Q: What does LAK on r2SCAN geometries give for rutile GeO2 (P42/mnm) with Sb on 2.08% of the Ge sites (7.5×10²⁰ cm⁻³) (periodic array of neutral dopants, at the undoped r2SCAN lattice, no spin-orbit coupling) (remark: the same calculation in HSE06 missed its lab check)?
A: The calculated change in the band gap on doping (between the host-like band edges) is -0.032 eV.

Q: What does r2SCAN+rVV10 give for the band of the skeletal bend at C bonded to Mo and O (mixed with the skeletal bend at Mo bonded to three Al and five C; the 4th highest in wavenumber of 4 such; one mode per cell) at the reacting site after the step Mo(CO)6 → Mo(CO)5* + CO* on clean Al(111) (supercell cross-section 1.1 nm²) (remark: the product may have lower forms)?
A: The share of the named motion in the band is 73 %.

Q: What does ωB97M-V//r2SCAN+rVV10 give for the reaction Y* + 3 F* + 3 CH3OH(g) → Y vacancy + Y(OCH3)3(g) + 3 HF(g) at a top Y atom (originally bonded to 3 O and 3 F) on F-covered bixbyite Y2O3(111) with 3.1 F atoms per nm² (1.94 nm^2 surface supercell) (remark: r2SCAN+rVV10 missed its lab check on which materials etch)?
A: The overall reaction energy per atom removed is 10.74 eV.

Task: estimate the r2SCAN+rVV10 result for the band of the bend of CH bonded to two C and Ru (the 6th highest in wavenumber of 7 such; 3 modes per cell) at the reacting site after the step C5H5* → C5H4* + H* (earlier: Cp is adsorbed alone) on clean Ru(0001) (supercell cross-section 1.0 nm²) (remark: such values missed their lab check in r2SCAN+rVV10; the product may have lower forms).
Answer: harmonic wavenumber (intensity-weighted mean) 757 cm-1 and harmonic wavenumber with D in place of H 625 cm-1

Q: What does DFT-PBEsol give for orthorhombic antipolar HfO2 (space group No. 61, Pbca) containing gadolinium on 6.25% of its cation sites and charge-balancing oxygen vacancies on 1.56% of its O sites (epitaxially strained to the (001) plane of the polar phase at -1% biaxial strain, in its own lowest-energy orientation, single Hf30Gd2O63 SQS) (remark: not checked against measurements)?
A: The energy relative to the polar Pca21 film is -15.1 meV per formula unit.

Task: estimate the binary-encounter-Bethe (BEB) theory on G0W0 levels//ωB97X-D3(BJ) result for gaseous MgCl(OMe) (name: chloro(methoxo)magnesium) (remark: not checked against measurements).
Answer: electron-impact ionization rate coefficient (Maxwellian electrons, kT = 2 eV) 2.8e-16 m³/s, electron-impact ionization rate coefficient (Maxwellian electrons, kT = 3 eV) 2.4e-15 m³/s, electron-impact ionization rate coefficient (Maxwellian electrons, kT = 5 eV) 1.6e-14 m³/s and electron-impact ionization rate coefficient (Maxwellian electrons, kT = 10 eV) 8.1e-14 m³/s

Task: estimate the PBEsol ΔSCF on HSE06 geometries result for a Hf atom (bonded to 1 H at 1.99 Å and 7 O at 2.07 to 2.39 Å; bonded to the added H; 4.2 Å into the monoclinic HfO2 from the interface) at interstitial H (charge -1; 4.5 Å into the monoclinic HfO2 from the interface) in a stack of amorphous SiO2 with a monoclinic HfO2(001) overlayer (remark: atoms' shifts narrowly missed their lab check; one small model of the interface; the frozen core made Hf's shifts 21% too large in test molecules).
Answer: core-level Hf 4f binding-energy shift (relative to the mean line inside the monoclinic HfO2 without the defect) -0.44 eV, initial-state part of the Hf 4f shift (relative to the mean line inside the monoclinic HfO2 without the defect) -0.33 eV and final-state (screening) part of the Hf 4f shift (relative to the mean line inside the monoclinic HfO2 without the defect) -0.11 eV

Q: What does DFT-r2SCAN give for platinum at the coincidence-lattice interface of rhodium (111) with the oxygen-terminated (0001) face of α-quartz SiO2 (1 solute per 0.81 nm², 13:4 surface unit cell match, twist angle 13.9°, SiO2 strain -1.5% and -1.5%) (remark: not checked against measurements; an idealized interface, with no sites tried inside the SiO2)?
A: The segregation energy from a substitutional site in bulk Rh (negative if bound) (most stable site) is -0.14 eV.